According to LAK on r2SCAN geometries, a Ga atom (bonded to 5 O; 3.36 Å from the defect) at an O vacancy holding one H (charge -1; as H on metal; the missing O was bonded to 3 Ga; nearest metals Ga at 1.6 Å, Ga at 2.1 Å, Ga at 2.2 Å, Zn at 3.2 Å and Ga at 3.6 Å) in a-GaZnO (Ga:Zn = 5:1) (remark: such values missed their lab check; a learned potential made the glass; metals trap two of the electrons) has a C_Q (e²qQ/h) of ⁷¹Ga of 11.3 MHz.
According to HSE06 on r2SCAN geometries, a Ga atom (bonded to 4 O; 3.82 Å from the defect) at an O vacancy (charge 0; the missing O was bonded to 1 In, 1 Ga and 1 Zn; nearest metals Ga at 1.6 Å, In at 1.6 Å, Zn at 2.0 Å, In at 3.3 Å and Zn at 3.4 Å) in amorphous In-Ga-Zn oxide (In:Ga:Zn = 2:1:2) (remark: such values missed their lab check; a learned potential made the glass) has a C_Q (e²qQ/h) of ⁷¹Ga of 28.9 MHz.
At the HSE06 on r2SCAN geometries level, a Ga atom (bonded to 4 O at 1.83 to 1.86 Å) in a-InGaO (In:Ga = 2:1) (defect-free, quenched sample 7) (remark: such values missed their lab check; a learned potential made the glass) shows a C_Q (e²qQ/h) of ⁷¹Ga of -21.0 MHz.
According to HSE06 on r2SCAN geometries, a Ga atom (bonded to 5 O; 2.38 Å from the defect) at interstitial H (charge +1; as a hydroxyl; nearest metals Ga at 2.4 Å, Zn at 2.6 Å, Zn at 2.6 Å, Ga at 2.8 Å and Zn at 3.1 Å) in a-InGaZnO (In:Ga:Zn = 1:3:6) (remark: such values missed their lab check; a learned potential made the glass) has a C_Q (e²qQ/h) of ⁷¹Ga of 8.8 MHz.
According to HSE06 on r2SCAN geometries, a Ga atom (bonded to 5 O; 3.78 Å from the defect) at an O vacancy (charge 0; the missing O was bonded to 2 Ga and 1 Zn; nearest metals Ga at 1.6 Å, Zn at 1.7 Å, Ga at 2.2 Å, Ga at 2.6 Å and In at 3.3 Å) in a-InGaZnO (In:Ga:Zn = 1:4:1) (remark: such values missed their lab check; a learned potential made the glass) has a C_Q (e²qQ/h) of ⁷¹Ga of 15.1 MHz.
According to LAK on r2SCAN geometries, a Ga atom (bonded to 4 O; 3.87 Å from the defect) at interstitial H (charge -1; as H on metal; nearest metals Zn at 1.9 Å, In at 1.9 Å, Zn at 2.1 Å, Zn at 2.2 Å and In at 3.4 Å) in a-InGaZnO (In:Ga:Zn = 2:1:3) (remark: such values missed their lab check; a learned potential made the glass; usually not the lowest form at this charge; includes a lasting rearrangement of the glass) has a C_Q (e²qQ/h) of ⁷¹Ga of 16.3 MHz.
At the HSE06 on r2SCAN geometries level, a Ga atom (bonded to 4 O at 1.84 to 1.92 Å) in a-InGaZnO (In:Ga:Zn = 2:3:1) (defect-free, quenched sample 5) (remark: such values missed their lab check; a learned potential made the glass) shows a C_Q (e²qQ/h) of ⁷¹Ga of -12.1 MHz.
At the LAK on r2SCAN geometries level, a Ga atom (bonded to 5 O; 3.23 Å from the defect) at an O vacancy (charge +2; the missing O was bonded to 3 Ga; nearest metals Ga at 2.1 Å, Ga at 2.1 Å, Ga at 2.2 Å, Ga at 3.1 Å and Ga at 3.1 Å) in amorphous Ga2O3 (remark: such values missed their lab check; a learned potential made the glass) shows a C_Q (e²qQ/h) of ⁷¹Ga of 14.8 MHz.
According to HSE06 on r2SCAN geometries, a Ga atom (bonded to 5 O at 1.84 to 2.35 Å) in a-InGaZnO (In:Ga:Zn = 3:2:1) (defect-free, quenched sample 4) (remark: such values missed their lab check; a learned potential made the glass) has a C_Q (e²qQ/h) of ⁷¹Ga of 23.7 MHz.
At the HSE06 on r2SCAN geometries level, a Ga atom (bonded to 4 O; 2.44 Å from the defect) at interstitial H (charge -1; as a hydroxyl; nearest metals Ga at 2.4 Å, Ga at 2.4 Å, Zn at 2.6 Å, Ga at 3.2 Å and Ga at 3.3 Å) in a-InGaZnO4 obtained at a quenching rate of 3 K ps⁻¹ (remark: such values missed their lab check; a learned potential made the glass; it may ionize in a larger cell; metals trap two of the electrons, and in HSE06 such forms are almost never as stable as charge +1) shows a C_Q (e²qQ/h) of ⁷¹Ga of 19.7 MHz.
According to r²SCAN, a Ga atom (bonded to 4 O at 1.83 to 1.88 Å) (the higher in coupling of 2 such) in a-InGaO (In:Ga = 1:5) (defect-free, quenched sample 5) (remark: such values missed their lab check; a learned potential made the glass) has a C_Q (e²qQ/h) of ⁷¹Ga of -11.0 MHz and a ηQ of 0.72.
At the HSE06 on r2SCAN geometries level, a Ga atom (bonded to 4 O; 3.80 Å from the defect) (the higher in coupling of 2 such) at an O vacancy with one H 3.9 Å away (charge -1; as H on metal; the missing O was bonded to 4 Zn; the metals nearest to the vacant site are Zn at 1.6 Å, Zn at 1.8 Å, Zn at 1.9 Å, Zn at 2.1 Å and Zn at 2.9 Å) in a-GaZnO (Ga:Zn = 1:2) (remark: such values missed their lab check; a learned potential made the glass; it may ionize in a larger cell; metals trap two of the electrons, and in HSE06 such forms are almost never as stable as charge +1) shows a C_Q (e²qQ/h) of ⁷¹Ga of 14.0 MHz.